According to r2SCAN+SOC, electrons in SrLaAlS4 (P21/m) has a Seebeck coefficient at 600 K (doping 1e+18 per cm³) of -531 μV/K, a Seebeck coefficient at 600 K (doping 1e+19 per cm³) of -335 μV/K, a Seebeck coefficient at 600 K (doping 1e+20 per cm³) of -153 μV/K and a Seebeck coefficient at 600 K (doping 1e+21 per cm³) of -38 μV/K.